tetragonal ScTiP in P4/nmm, tetragonal was studied in DFT (r2SCAN), where its particle elongation (Gibbs–Wulff construction) equals 1, its equilibrium morphology flatness equals 1.189, its Wulff area fraction of the main facet family equals 43 %, its mean specific surface energy of the Wulff polyhedron equals 1.58 J/m², its E$_{form}$ (5 nm NP) equals -1.031 eV/atom and its sphericity of the equilibrium crystal shape equals 0.92. trigonal Li$_{2}$Mg$_{6}$Cu in P$\bar{3}$m1, trigonal was studied in DFT (r2SCAN), where its particle elongation (Gibbs–Wulff construction) equals 1.04, its equilibrium morphology flatness equals 1, its Wulff area fraction of the main facet family equals 29 %, its mean specific surface energy of the Wulff polyhedron equals 0.77 J/m², its E$_{form}$ (5 nm NP) equals 0.080 eV/atom and its sphericity of the equilibrium crystal shape equals 0.95. Within DFT (r2SCAN), alpha-WB in I41/amd is found to have a particle elongation (Gibbs–Wulff construction) of 1.09, an equilibrium morphology flatness of 1, a Wulff area fraction of the main facet family of 63 %, a mean specific surface energy of the Wulff polyhedron of 2.59 J/m², an E$_{form}$ (5 nm NP) of -0.160 eV/atom and a sphericity of the equilibrium crystal shape of 0.91. Within DFT (r2SCAN), tetragonal Ba$_{3}$Ir$_{2}$Zn$_{7}$ in I4/mmm, tetragonal is found to have a particle elongation (Gibbs–Wulff construction) of 1, an equilibrium morphology flatness of 1.88, a Wulff area fraction of the main facet family of 48 %, a mean specific surface energy of the Wulff polyhedron of 0.60 J/m², an E$_{form}$ (5 nm NP) of -0.172 eV/atom and a sphericity of the equilibrium crystal shape of 0.84.